Calculated properties

crystal; symmetry; functional; remark; energy of mixing from Ge2BiSbTe5 and Ge2InSbTe5 in the Cm structure [meV/atom]
Ge4InBiSb2Te10; Pm; AM05; doubtful: it includes the strain energy of another functional's geometry; 2.198